Na₅TlO₄ [Pbca] / r²SCAN / Tl-site Vzz: -14.7 ×10²¹ V/m² / asymmetry parameter of the electric field gradient at Tl: 0.37
Dy2V2O7 [Fd-3m] / r²SCAN+U / V-site Vzz: -7.31 ×10²¹ V/m² / asymmetry parameter of the electric field gradient at V: 0.00 / size of the V NMR quadrupolar coupling CQ: 9.19 MHz / highest NQR transition frequency for V: 1.97 MHz
EuYGe2O7 [C2] / r²SCAN / Y-site Vzz: 7.84 ×10²¹ V/m² / asymmetry parameter of the electric field gradient at Y: 0.78 / Ge-site Vzz: 6.08 ×10²¹ V/m² / asymmetry parameter of the electric field gradient at Ge: 0.16 / size of the Ge NMR quadrupolar coupling CQ: 28.8 MHz / highest NQR transition frequency for Ge: 4.79 MHz
Ra₂Cu₂Cm₂Ti₂O₁₁ [P4/mmm] / r²SCAN+U / Ra-site Vzz: 10.3 ×10²¹ V/m² / asymmetry parameter of the electric field gradient at Ra: 0.00 / Cu-site Vzz: -9.12 ×10²¹ V/m² / asymmetry parameter of the electric field gradient at Cu: 0.01 / size of the Cu NMR quadrupolar coupling CQ: 48.5 MHz / highest NQR transition frequency for Cu: 24.3 MHz